Calculated properties

## NiSe₂V₂O₁₀ (P1̄), neutral vacant O site (site 5 of 5), cell size N_atoms = 30
r2SCAN+rVV10 results
net spin moment of the cell: 6 μB
largest spin moment on one atom: 1.646 μB

## MgLaAg₂ (P6₃/mmc), (101̄0) surface, 4.2 Å thick
PBEsol results
surface energy: 1.21 J/m²

## SrCuSi₃ (I4mm)
PBEsol results
density of states within about 0.4 eV of the Fermi level: 0.220 states/eV per atom

## Mg₃IrCu₂ (P3̄m1), (101̄0) surface, 3.8 Å thick
rev-vdW-DF2 results
remark: doubtful
density of states within about 0.2 eV of the Fermi level: 0.307 states/eV per atom

## CrMnO₄ (Cmcm), Sc atom occupying a Cr lattice site, substitution level 1/6
r2SCAN+rVV10 results
remark: not the ground state
net spin moment of the cell: 27 μB
largest spin moment on one atom: 3.625 μB

## LaNiCuSi₂ (I4̄m2), (100) surface, 8.2 Å thick
PBEsol results
density of states within about 0.2 eV of the Fermi level: 0.736 states/eV per atom

## ordered Mg₀.₅Cd₀.₅S₀.₅Te₀.₅ (I2₁2₁2₁), neutral vacant Mg site, 32-atom simulation cell, with respect to the elemental phases
r2SCAN results
defect formation energy: 4.67 eV

## V₂CS₂ (R3̄m), Se atom occupying a S lattice site, substitution level 1/14
rVV10 results
density of states within about 0.4 eV of the Fermi level: 0.405 states/eV per atom

## Be₁₂Fe (I4/mmm), Ti atom occupying a Fe lattice site, substitution level 1/4
HSE06 results
density of states within about 0.4 eV of the Fermi level: 0.126 states/eV per atom
spin polarisation near the Fermi level: -5.88 %
net spin moment of the cell: 7.196 μB
largest spin moment on one atom: 3.121 μB

## Zr₈NO₃ (C2/m), neutral interstitial C atom, 36-atom simulation cell, with respect to the elemental phases
rMS-RPBEl results
remark: doubtful: it includes the strain energy of another functional's geometry
defect formation energy: -1.18 eV

## β-dialuminium titanium pentaoxide, Ta atom occupying a Ti lattice site, substitution level 1/6
MS-B86bl results
remark: doubtful: it includes the strain energy of another functional's geometry
substitution energy: 2.10 eV

## Ca₃Al₃Si₂SbO₁₄ (P321), Se atom occupying an O lattice site (next to 1 Al and 1 Si), substitution level 1/42
optPBE-vdW results
computed widest gap near the Fermi level: 3.252 eV
computed gap between filled and empty levels: 3.252 eV

## MgAg3In3 (R-3)
PBEsol results
density of states within about 0.4 eV of the Fermi level: 0.262 states/eV per atom
shear modulus (Hill average): 30.29 GPa
Young's modulus (Hill average): 78.71 GPa
elastic constant C11: 87.35 GPa
elastic constant C12: 46.05 GPa
elastic constant C13: 40.77 GPa

## Rb2AgCrCl6 (Fm-3m), neutral Ag vacancy, 40-atom cell
BEEF-vdW results
net spin moment of the cell: 11 μB
largest spin moment on one atom: 2.822 μB

## MgPb₂Sn₃Te₆ (C2/m)
AM05 results
remark: doubtful: it includes the strain energy of another functional's geometry
energy of formation: -0.38 eV per atom

## Zr₃TaSe₈ (R3̄m)
LDA results
density of states within about 0.4 eV of the Fermi level: 0.330 states/eV per atom